DFT-PBEsol predicts that the ordered In0.4Al0.6N (100) surface (C2) (thickness t = 7.3 Å) has a surface formation energy of 2.68 J/m2.
DFT-r2SCAN gives the (110) surface of RuPt (P4/mmm) (7.6 Å film) a surface formation energy of 2.59 J/m2.
SCAN gives the AlAs2B2P (100) surface (Imm2) (thickness t = 8.8 Å) (remark: doubtful: it includes the strain energy of another functional's geometry) a surface formation energy of 1.12 J/m2.
SevenNet-l3i5 (machine-learned potential) predicts that the LaMg2Zn4 (100) surface (I4/mmm) (thickness t = 3.5 Å) has a surface formation energy of 0.76 J/m2.